1. tetragonal TiNb2N3 (space group P4/mmm), [110], [001] shear strain component = +2.25%: DFT (LDA) density of states N(E) averaged over approximately EF ± 0.4 eV 0.463 states/eV per atom